Formula & Symmetry & Case & Functional & Remark & Result \\
\hline
β-Si3N4 & P63/m & Hf on Si's site & PBE0 & some electrons of Hf_Si(-2) may be the host's own & charge-state transition level (2-/-) referenced to the VBM 5.44 eV \\
GaGeMn & #129 & isolated Pd impurity & DFT (r2SCAN) & it replaces Mn & dissolution enthalpy under solute-saturated conditions 0.53 eV; relaxation volume ΔV$_{rel}$ 0.6 Å³ per solute atom \\